Computed values

With r²SCAN, we obtain for Ca1 O1 Sc2 (space group P4/nmm, no. 129) a density of 3.12 g/cm³, a cohesive energy of 4.79 eV/atom and a states at Fermi level of 0.47 per eV per atom. Calculations on NiPtPb3 (space group Pnma) with r²SCAN yield a density of 12.75 g/cm³, a cohesive energy of 3.82 eV/atom and a states at Fermi level of 0.45 per eV per atom. With r²SCAN+rVV10, we obtain for Cs2 F1 O12 Sb4 Y1 (space group R-3, no. 148) a density of 5.23 g/cm³, an energy above competing phases of 54 meV/atom and a cohesive energy of 4.70 eV/atom. With r²SCAN+rVV10, we obtain for Ba2 Li1 Sc1 Si2 (space group P-4m2, no. 115) a density of 3.81 g/cm³, an energy above competing phases of -4 meV/atom, a cohesive energy of 3.87 eV/atom and a states at Fermi level of 0.04 per eV per atom. Calculations on Al4 C14 Nb4 Si7 (space group P3m1, no. 156) with r²SCAN yield a density of 4.45 g/cm³, an energy above competing phases of 51 meV/atom, a cohesive energy of 6.51 eV/atom and a states at Fermi level of 0.09 per eV per atom. With r²SCAN, we obtain for B1 Pt3 (space group P63/mcm, no. 193) a density of 18.22 g/cm³, a cohesive energy of 6.03 eV/atom and a states at Fermi level of 0.331 per eV per atom. Calculations on Al1 Si1 Ti1 (space group P4/nmm, no. 129) with r²SCAN yield a density of 3.55 g/cm³, an energy above competing phases of 118 meV/atom, a cohesive energy of 4.76 eV/atom and a states at Fermi level of 0.47 per eV per atom. Calculations on Fe2 Mn1 Nb2 Si1 (space group Cmcm, no. 63) with r²SCAN yield a density of 7.85 g/cm³, a cohesive energy of 5.37 eV/atom and a states at Fermi level of 0.565 per eV per atom. With r²SCAN+rVV10, we obtain for GaAlN2 (space group I-42d) a density of 4.78 g/cm³, an energy above competing phases of 14 meV/atom and a cohesive energy of 5.27 eV/atom. Calculations on H2 O3 Sr4 (space group R-3m, no. 166) with r²SCAN yield a density of 4.49 g/cm³, an energy above competing phases of 112 meV/atom and a cohesive energy of 4.36 eV/atom. With GGA-PBEsol, we obtain for Mo1 V1 (space group Pm-3m, no. 221) a density of 8.71 g/cm³, an energy above competing phases of -1 meV/atom and a states at Fermi level of 0.61 per eV per atom. With r²SCAN, we obtain for Cs1 Ga2 Ir4 Sn2 (space group I4/mmm, no. 139) a density of 10.82 g/cm³, an energy above competing phases of 83 meV/atom, a cohesive energy of 4.83 eV/atom and a states at Fermi level of 0.49 per eV per atom.